| crystal | case | method | remark | result |
|---|---|---|---|---|
| protolytic equilibrium [RuO(OH)4] ⇌ [RuO3(OH)(H2O)]⁻ + H⁺ in aqueous medium | - | r2SCAN-D4/SMD//B3LYP-D4 with no outer waters and a literature proton hydration energy | the same calculation in ωB97M-V/SMD missed its lab check; the method's mean absolute error on like measurements is 4.0 log units | pKa at 25 °C 7.8 |
| protolytic equilibrium [SnCl3(OH)(H2O)2] ⇌ [SnCl3(OH)2(H2O)]⁻ + H⁺ in aqueous medium | - | r2SCAN-D4/SMD//B3LYP-D4 with 12 explicit outer waters | the same calculation in ωB97M-V/SMD missed its lab check; the method's mean absolute error on like measurements is 2.6 log units | pKa at 25 °C 4.0 |
| deprotonation of [Mn(NH2OH)(H2O)5]²⁺ in water to give [Mn(NH2OH)(OH)(H2O)4]⁺ and H⁺ | ligand, in any protonation state: hydroxylamine | r2SCAN-D4/SMD//B3LYP-D4 with no outer waters and a literature proton hydration energy | the same calculation in ωB97M-V/SMD missed its lab check; the method's mean absolute error on like measurements is 4.0 log units | pKa at 25 °C 7.1 |
| protolytic equilibrium [Sc(OH)3(H2O)3] ⇌ [Sc(OH)4(H2O)2]⁻ + H⁺ in aqueous medium | - | ωB97M-V/SMD//B3LYP-D4 with no outer waters and a literature proton hydration energy | this method missed its lab check; the method's mean absolute error on like measurements is 4.1 log units | pKa at 25 °C 12.8; standard Gibbs energy of reaction at 25 °C 73.1 kJ/mol |
| [VO2Cl(H2O)3](aq) ⇌ [VO2Cl(OH)]⁻(aq) + 2 H2O + H⁺(aq) | - | LC-ωPBE-D3(BJ)/SMD//B3LYP-D4 with no outer waters and a literature proton hydration energy | the same calculation in ωB97M-V/SMD missed its lab check; the method's mean absolute error on like measurements is 4.1 log units | pKa at 25 °C -5.8 |
| the aqueous equilibrium [Co(NH3)3(H2O)3]³⁺ ⇌ [Co(NH3)3(OH)(H2O)2]²⁺ + H⁺ | - | DLPNO-CCSD(T)/CBS//B3LYP-D4 plus ωB97M-V/SMD solvation with no outer waters and a literature proton hydration energy | the same calculation in ωB97M-V/SMD missed its lab check; the method's mean absolute error on like measurements is 4.4 log units; a species may have a lower form | pKa at 25 °C -0.5 |
| the aqueous equilibrium HCN ⇌ CN⁻ + H⁺ | ligand, in any protonation state: cyanide | PBE0-D3(BJ)/SMD//B3LYP-D4 with no outer waters and a literature proton hydration energy | the same calculation in ωB97M-V/SMD missed its lab check; the method's mean absolute error on like measurements is 3.8 log units | pKa at 25 °C 13.5 |
| loss of H⁺ from [P(OH)4]⁺ to give [PO(OH)3] in water | - | PBE0-D3(BJ)/SMD//B3LYP-D4 with 12 explicit outer waters | the same calculation in ωB97M-V/SMD missed its lab check; the method's mean absolute error on like measurements is 2.2 log units; a structure keeps a stray imaginary mode; a species often fell apart among outer waters | pKa at 25 °C 0.3 |